DFT results

## Cs2O13V5 (space group I4mm), chlorine atom occupying an oxygen lattice site (Cl_O) (site 4 of 4), sublattice concentration 1/26
hybrid DFT (HSE06) results
atomic volume change ΔΩ/Ω0: 8.153 %

## AsIn3S2 (space group Immm), neutral hydrogen interstitial (H_i), 30-atom simulation cell
hybrid DFT (HSE06) results
DOS within ~0.4 eV of EF: 0.213 states/eV per atom

## BaInPdSn2 (space group I4mm)
hybrid DFT (HSE06) results
remark: doubtful: it includes the strain energy of another functional's geometry
heat of formation: -0.69 eV atom⁻¹

## GeSi (space group Cm)
hybrid DFT (HSE06) results
theoretical largest spacing between adjacent energy levels near the Fermi level: 1.168 eV
theoretical energy of the lowest unoccupied state relative to the highest occupied state: 1.168 eV
experiment: Si0.5Ge0.5 (alloy, amorphous): optical gap = 1.45 eV (film, hydrogenated a-Si,Ge:H, about 50 at.% Ge, glow discharge, Tauc plot)